Simulation summary

the reaction CH3CHCH* → CH3CCH* + H* on Co/Si-terminated CoSi2(110) | harmonic transition-state theory on RPBE//rev-vdW-DF2 | log10 of the forward rate constant in s⁻¹ (200 °C): 4.7 | log10 of the forward rate constant in s⁻¹ (300 °C): 6.1 | log10 of the forward rate constant in s⁻¹ (400 °C): 7.0 | log10 of the backward rate constant in s⁻¹ (300 °C, per site at unit coverages): 7.8
rutile SnO2 (P42/mnm), P on O's site, charge +5, P relaxed off the site, like an interstitial beside a vacancy, no free-carrier scattering, averaged over directions | r2SCAN + T-matrix and Boltzmann transport (remark: this method missed its lab check on dopants that give free carriers; the defect's scattering is probably a little low; its structure depends on the supercell's size) | lattice thermal conductivity at 300 K (1e17 defects/cm³): 47.0 W/(m K) | lattice thermal conductivity at 300 K (1e18 defects/cm³): 45.8 W/(m K) | lattice thermal conductivity at 300 K (1e19 defects/cm³): 37.8 W/(m K) | lattice thermal conductivity at 300 K (1e20 defects/cm³): 18.4 W/(m K) | lattice thermal conductivity at 300 K (1e21 defects/cm³): 6.09 W/(m K)
gas-phase ligand exchange Cu(dmap)2 + BH3 → CuH(dmap) + BH2OCH(CH2N(CH3)2)(CH3), dmap: 1-dimethylamino-2-propoxide | PW6B95-D3(BJ)//ωB97X-D3(BJ) (remark: not checked against measurements) | transition-state enthalpy at 298 K (relative to the separated reactants, doublet path, step 2 of 2): -66.2 kJ/mol
a-InGaZnO₄, Zn atom (neighbours O at 1.84, 1.90 and 1.94 Å; nearest metal Ga at 2.76 Å; 2.76 Å from the defect) at an O vacancy (charge +2; the missing O was bonded to 1 Ga and 2 Zn; nearest metals Zn at 2.6 Å, Zn at 2.8 Å, Zn at 2.9 Å, Ga at 2.9 Å and Ga at 3.5 Å) | HSE06 on r2SCAN geometries (remark: such values missed their lab check; a learned potential made the glass) | quadrupole coupling C_Q of ⁶⁷Zn: 52.6 MHz | field-gradient asymmetry η: 0.55
clean Mo(110) surface, reaction Mo(C6H6)2 → C12H11Mo* + H* (by C-H scission) at a full inhibitor layer of butanethiol (bound by BuSH → C4H9S* + ½ H2; 5.9 per nm²), 1.54 nm² cell, gas at 10 Pa | transition-state theory on rev-vdW-DF2//r2SCAN+rVV10 (remark: not checked against measurements; a structure isn't fully relaxed; from a constrained structure, not a true saddle; the final products' energy is unknown; the inhibitors move aside, over an unknown barrier; with estimated vibrations) | log10 of the net rate per site in s⁻¹, ignoring competing reactions (150 °C): -77.8 | log10 of the net rate per site in s⁻¹, ignoring competing reactions (250 °C): -63.1 | log10 of the net rate per site in s⁻¹, ignoring competing reactions (350 °C): -53.1
ordered Ga₀.₁₂₅Al₀.₈₇₅N (Cm), Zn_Ga center, an ordered alloy | DD-RSH-CAM | distance from the Zn atom to its nearest neighbour, N (charge +1): 1.91 Å | displacement of the Zn atom from the lattice site (charge +1): 0.14 Å | distance from the Zn atom to its nearest neighbour, N (charge 0): 1.96 Å | displacement of the Zn atom from the lattice site (charge 0): 0.18 Å | distance from the Zn atom to its nearest neighbour, N (charge -1): 2.02 Å | displacement of the Zn atom from the lattice site (charge -1): 0.01 Å
gas-phase reaction [GaH2(NMe2)]2 → 2 GaH2(NMe2) | a collision-limit estimate on ωB97M(2)//PBE0-D3(BJ) (remark: not checked against measurements) | log10 of an upper bound on the high-pressure rate constant in s⁻¹ (200 °C): -1.8 | log10 of an upper bound on the high-pressure rate constant in s⁻¹ (300 °C): 1.9 | log10 of an upper bound on the high-pressure rate constant in s⁻¹ (400 °C): 4.4
AlN(0001) with three OH and one H₂O per four outermost Al atoms, one on each, surface O atom (bonded to H and Al; accepting an H bond from O; level with the surface's top heavy atom; one of 9 alike) | r2SCAN on r2SCAN+rVV10 geometries (remark: the slab has an unscreened polarization field; the surface is metastable, as it has a lower form) | Bader charge of O (ground state): -1.44 e | Bader charge of O (with the core hole, counting its charge): -0.86 e | range of the initial-state O 1s shifts over the like atoms (highest less lowest): 0.58 eV
aluminum arsenide, Va_As center, in its lowest form at each charge | r²SCAN (remark: not checked against measurements) | relaxation volume (charge -1, Fermi level at the valence band top): -24.0 Å³ | relaxation volume (charge -1, Fermi level at the conduction band bottom): -20.9 Å³ | slope of the formation energy with tensile biaxial strain in the (001) plane (charge -1, Fermi level at the valence band top, minimum over orientations): 29 meV/% | slope of the formation energy with tensile biaxial strain in the (001) plane (charge -1, Fermi level at the valence band top, maximum over orientations): 300 meV/% | slope of the formation energy with tensile strain under uniaxial stress along [110] (charge -1, Fermi level at the valence band top, minimum over orientations): 14 meV/% | slope of the formation energy with tensile strain under uniaxial stress along [110] (charge -1, Fermi level at the valence band top, maximum over orientations): 148 meV/%
reaction of the NH₂O⁻ anion with SiF₃–OSi(OH)₃ (model compound for SiO₂) that cleaves the Si–O linkage in water, 3 further explicit waters, etchant at 1 mol/L, an alternative to the lowest path found, associative path | ωB97M-V/SMD//B3LYP-D4 (remark: this method missed its lab check) | Gibbs energy barrier at 25 °C (largest rise from the reactants or any minimum reached first): 54.0 kJ/mol
NaAuSn (Pnma), r2SCAN structure, axes b < a < c | GGA-PBEsol | ballistic conductance per area (across the (111) plane): 0.323 ×10¹⁵ S/m²
amorphous In-Ga-Zn oxide (In:Ga:Zn = 10:1:1), In atom (bonded to 4 O and 1 H; to 5 O without the defect; 2.01 Å from the defect) at an O vacancy holding one H (charge +1; as H on metal; the missing O was bonded to 4 In; nearest metals In at 2.2 Å, In at 2.2 Å, In at 2.5 Å, In at 3.1 Å and Zn at 3.4 Å) | r²SCAN (remark: such values missed their lab check, which had only other elements; a learned potential made the glass; the sign means little, as η is near 1) | quadrupole coupling C_Q of ¹¹⁵In: -172 MHz | field-gradient asymmetry η: 0.97
an isolated pair of neutral V and Co atoms, lowest electronic state found, relative to the separate atoms | scalar-relativistic r2SCAN (remark: not checked against measurements) | interaction energy (0.5 Å apart): 1077.0 eV | interaction energy (0.6 Å apart): 540.4 eV | interaction energy (0.7 Å apart): 288.5 eV
amorphous silicon oxycarbide with 9% C and no H (modelled as Si42C10O64), reaction Si-O + HCl → Si-Cl + H-O of one molecule with one Si-O bond, at one 1.7 Å bond picked for a low transition state, with the attacked Si bonded to 3 O and 1 C, and the leaving O to 2 Si at an angle of 125° to the bond | transition-state theory on r2SCAN+rVV10 (remark: not checked against measurements; the glass is a bond-switching model; no tunnelling or back reaction) | log10 of the prefactor in s⁻¹ (including the zero-point term, 25 °C): 11.6 | log10 of the rate constant in s⁻¹ (once the molecule is beside the bond, 400 °C): 5.5 | log10 of the rate per bond in s⁻¹ (in equilibrium with the gas at 1 bar, 400 °C): 2.6 | log10 of the prefactor in s⁻¹ (including the zero-point term, 400 °C): 11.4 | log10 of the rate constant in s⁻¹ (once the molecule is beside the bond, 900 °C): 7.9 | log10 of the rate per bond in s⁻¹ (in equilibrium with the gas at 1 bar, 900 °C): 3.8
Si (Fd-3m), in hydrostatic tension | r²SCAN (remark: not checked against measurements) | ideal hydrostatic tensile strength (first peak of the true stress): 15.6 GPa | engineering mean linear strain at the peak stress: 14 % | ratio of the ideal strength to the triaxial modulus 3B: 0.053
rhodium aluminide (210) surface (Pm-3m), outer planes as cut: Al/Rh/Al/Rh at depths of 0.0/0.7/1.3/2.0 Å | optB88-vdW//rev-vdW-DF2 (remark: not checked against measurements) | surface energy (at mid-range chemical potentials): 2.04 J/m2
VSi2 (P6222), jump of one host Si atom into a neighboring Si vacancy, 2.65 Å jump with fractional vector 0.33, -0.35, 0 | r2SCAN + a wind-force scattering model (remark: this method missed its lab check; the calculated sign isn't robust; its sign is often wrong in transition metals) | electron-wind coefficient K, the wind's effective charge times the resistivity (negative if pushed along the electron flow) (current along the jump): -17 μΩ cm
Al₃Ru₂ (I4/mmm), averaged over orientations, single crystal with fully diffuse surfaces | PBEsol + a Boltzmann size-effect model (remark: not checked against measurements; its bulk resistivity comes from a calculation that missed its lab check) | square-wire resistivity at 295 K (5 nm wide): 52.7 μΩ cm | square-wire resistivity at 295 K (10 nm wide): 32.5 μΩ cm | square-wire resistivity at 295 K (20 nm wide): 22.1 μΩ cm | square-wire resistivity at 295 K (50 nm wide): 15.8 μΩ cm
bare monoclinic ZrO2(-111), C atom (in C5H7O2; bonded to O and 2 C; one of 2 alike) of reacted acetylacetone (enol) (split into C5H7O2 (on Zr) and H (on O)), coverage 0.75 per nm² | r2SCAN ΔSCF on r2SCAN+rVV10 geometries (remark: not checked against measurements; other products may be lower) | core-level C 1s binding-energy shift (relative to C bonded to O and 2 C in gaseous Hacac, 1.31, 1.38 and 1.49 Å from its heavy neighbours): -0.72 eV | initial-state part of the C 1s shift (relative to C bonded to O and 2 C in gaseous Hacac, 1.31, 1.38 and 1.49 Å from its heavy neighbours): 0.63 eV | final-state (screening) part of the C 1s shift (relative to C bonded to O and 2 C in gaseous Hacac, 1.31, 1.38 and 1.49 Å from its heavy neighbours): -1.35 eV
gas-phase electron-impact dissociative ionization W(NH₂)₃ + e⁻ → NH₂⁺ + W(NH₂)₂ + 2e⁻ | CCSD(T)//ωB97X-D3(BJ) (remark: not checked against measurements; a ground state's spin is unsure) | thermochemical threshold energy at 0 K: 15.21 eV
SiCl₂N(CH₃)₂ adsorbed on the silicon-terminated (021) face of the C49 polymorph of TiSi₂ (a axis shortest, b axis longest) | r2SCAN+rVV10//rev-vdW-DF2 (remark: the same calculation in rev-vdW-DF2 missed its lab check) | formation energy (against CH4(g), NH3(g), SiH4(g), HCl(g) and H2(g)): -1.14 eV
adsorbed MoO(NH₃)Cl₂ on β-phase Mo₂N(001) with a mixed Mo–N termination | rev-vdW-DF2 (remark: some starts fell apart, so it may be short-lived) | Mo-O bond length within the adsorbate: 1.89 Å
hydroxylated wurtzite ZnO(0001), with 5.6 bridging OH per nm², reaction MoO2Cl2 → MoO2Cl* + Cl*, 1.08 nm² cell | ωB97M-V//r2SCAN+rVV10 (remark: r2SCAN+rVV10 missed its lab check on barriers; a higher saddle may lie on the way; a lower path may exist; includes a rearrangement of the surface; other bonds change too; the polar slab has an unscreened field) | activation barrier (from the adsorbed state): 0.21 eV
HfO₂ (polar orthorhombic, No. 29) doped with Gd and Nb on 6.25% and 6.25% of the cation sites respectively, stress-free, one quasi-random Hf28Gd2Nb2O64 cell | GGA-PBEsol | mean static permittivity (at fixed strain): 23.8 | static permittivity along the long axis a (at fixed strain): 21.1 | static permittivity along b (at fixed strain): 26.5 | static permittivity along the polar axis c (at fixed strain): 23.7
amorphous indium gallium zinc oxide with an atomic ratio of In:Ga:Zn = 1:2:1, O atom (neighbours Ga at 1.85 Å (which has 4 O), Ga at 1.86 Å (5 O), In at 2.23 Å (6 O)), defect-free, quenched sample 1, 1 eV broadening, energy scale calibrated to ZnO's measured peak | r2SCAN with a full core hole (remark: not checked against measurements; a learned potential made the glass) | peak cross-section of the O K-edge absorption (1st of 2 peaks): 0.99 Mb | peak cross-section of the O K-edge absorption (2nd of 2 peaks): 1.01 Mb
bond-breaking step that turns adsorbed Al(CH₃)₃Cl into adsorbed Al(CH₃)₃ plus chlorine adatom on Al/Ni-terminated NiAl(110) | harmonic transition-state theory on optB88-vdW//rev-vdW-DF2 (remark: the same calculation in rev-vdW-DF2 missed its lab check on barriers; only an estimate, as no saddle converged) | log10 of the forward rate constant in s⁻¹ (200 °C): 11.5 | log10 of the forward rate constant in s⁻¹ (300 °C): 12.0 | log10 of the forward rate constant in s⁻¹ (400 °C): 12.3 | log10 of the backward rate constant in s⁻¹ (300 °C, per site at unit coverages): 10.8
monoclinic hafnium oxide (P2₁/c), Va_O–In_Hf complex, on the O site with 3 Hf neighbours at a mean 2.08 Å, net spin 1 μB at charge +2 and 0 μB at charge +1 | DD-r2SCAN (remark: the host also self-traps holes; such values missed their lab check) | vertical photoionization energy (hole release from charge +2): 2.15 eV
lone Pd adatom on a suspended 1T-PtSe₂ sheet, one layer thick, with a single Pt vacancy | RPBE on r2SCAN+rVV10 geometries (remark: not checked against measurements; may not be converged; a much deeper state that heals the lattice may be missing; the highest hop lies on one face, not in the crossing) | barrier to pass through the sheet from its deepest site: 1.89 eV
the reaction WOCl4* → WOCl3* + Cl* on Si-terminated tetragonal WSi2(112) | harmonic transition-state theory on optB88-vdW//rev-vdW-DF2 (remark: the same calculation in rev-vdW-DF2 missed its lab check on barriers; the surface itself rearranges; the barrier may be too low, as DFT didn't follow the whole path; the saddle is mainly another motion than the bond's breaking) | log10 of the backward rate constant in s⁻¹ (300 °C, per site at unit coverages): 0.2
solid Al(C7H13N)Cl2H (C7H13N has SMILES C1CN2CCC1CC2), molecular crystal, space group P21/c, hypothetical packing copied from the Ga analogue | r2SCAN+rVV10//rev-vdW-DF2 (remark: the same calculation in rev-vdW-DF2 missed its lab check on differences between like compounds; melting and decomposition are ignored) | log10 of the vapor pressure in Pa (25 °C): -3.5 | log10 of the vapor pressure in Pa (100 °C): 0.2 | log10 of the vapor pressure in Pa (150 °C): 1.9 | log10 of the vapor pressure in Pa (200 °C): 3.3 | sublimation temperature at a vapor pressure of 1 Torr: 430 K
atomic O adsorbed on bare tetragonal SrTiO3(001), SrO-ended, coverage 0.83 per nm² | r2SCAN+rVV10 (remark: the real surface's reconstruction is left out) | deformation energy of the surface: 0.55 eV | interaction energy of the deformed adsorbate and surface: -3.54 eV | nonlocal dispersion term of the adsorption energy: -0.06 eV | zero-point energy change on adsorption: 0.07 eV | highest harmonic wavenumber of the adsorbate: 855 cm-1
electron-attachment-induced dissociation of gaseous SnCl₄(thf) into Cl and a loose complex of fragments with overall formula SnCl₃(thf)⁻, thf: tetrahydrofuran | PBE0-D3(BJ)//ωB97X-D3(BJ) (remark: not checked against measurements) | thermochemical threshold energy at 0 K: -0.36 eV